First-principles data

| Compound | System | Theory | Remark | Shortest non-bonded adsorbate C to surface H distance [angstrom] | Largest change in Co–C bond distance upon adsorption [angstrom] | Largest change in C-C bond length on adsorption [angstrom] |
|---|---|---|---|---|---|---|
| CoCp2 adsorbed on GaN(0001), with NH2 on three in four of the top Ga atoms and NH3 on the rest | non-dissociative adsorption, θ = 0.95 nm⁻² | r2SCAN+rVV10 | the slab has an unscreened polarization field | 2.58 | -0.051 | 0.027 |